Task: estimate the DFT-HSE06 result for Al₂Ge₂O₅ in P3̄m1 (on the lattice of Sc2Ge2O5).
Answer: calculated minimum direct band gap 1.633 eV